Calculated properties

| Formula | Case | Theory | r_min(F–Ru) measured from the solute [Å] | Atoms-in-molecules (AIM) charge of the F solute atom [e] | Site volume of the F solute from Voronoi tessellation [Å3] |
|---|---|---|---|---|---|
| F in the Σ7 (0001) twist grain boundary of HCP Ru | lowest-energy site, one solute atom per 1.33 nm² | r2SCAN | 2.08 | -0.71 | 14.7 |